Computed values

monoclinic CsBiO2 in C2/c
functional: DFT-PBE
⟨d_NN⟩ (Cs site, 6-fold coordination): 3.215 Å